Within r2SCAN, neutral vanadium on the W site in O12VW4 (space group #139) (calculated in a cell of 34 atoms) is found to have an average outward relaxation of the first-neighbor shell around the defect of 0.019 Å and a max. displacement of host atoms of 0.178 Å.
S substituting for O (site 2 of 2) in NaHgPO4 (space group Cmcm) (1 in 16) was studied in GAM (remark: doubtful: it includes the strain energy of another functional's geometry), where its energy of substitution equals 2.5 eV.
Within r2SCAN, a Sb dopant on a Ge site in Co4Ga3Ge (space group #146) (1 out of 4) is found to have a unit-cell parameter a of 6.577 Å, a cell parameter along the c axis of 7.961 Å, an average nearest-neighbor distance at the 13-coordinate dopant site of 2.721 Å and a ΔV_atom/V_atom of 2.052 %.
Within r2SCAN+D3(BJ)+SOC, the (100) surface of ordered Ba0.75Sr0.25 (space group #12) (t_film = 6.1 Å) is found to have an electron affinity (EA) of 2.2 eV.
Within TASK, the (100) surface of Ni3Si (space group #139) (t_film = 5.2 Å) is found to have a calculated electronic band gap of 0.0 eV. In the lab, bulk Ni3Si (Pm-3m) shows a band gap of 0 eV (metallic, no gap).
Al8Co4NiPtRu2 (space group #139) was studied in HSE06, where its V/N equals 12 Å³/atom.
Within HSE06+D3(BJ), a Se dopant on a S site (site 1 of 2) in AsS (space group #19) (1 out of 16) is found to have a calculated largest Eg near the Fermi energy of 2.457 eV and a calculated E_gap (HOMO-LUMO) of 2.457 eV. In experiments on undoped AsS (realgar, P21/c), the band gap is 2.5 eV.
Within r2SCAN0, K8Au4P2BiSb (space group Imm2) is found to have a calculated electronic band gap of 2.3 eV.
Hf3S2Se2Te2 (space group #5) was studied in PET-MAD-S 1.6+D3(BJ) (machine-learned potential), where its V/N equals 26 Å³/atom.
The (11-20) surface of BiMg2N (space group #166) (t_film = 9.9 Å) was studied in PET-MAD-S 1.6 (machine-learned potential), where its surface energy per unit area equals 1.0 J/m2.
Neutral As on the Al site in Al2AsBi (space group #122) (32-site supercell, all Δμ = 0 relative to the elemental phases) was studied in HSE06 (remark: doubtful: it includes the strain energy of another functional's geometry), where its E_form equals 1.9 eV.
The (010) surface of AuZn5 (space group #11) (t_film = 12.0 Å) was studied in PBEsol, where its surface energy per unit area equals 1.1 J/m2.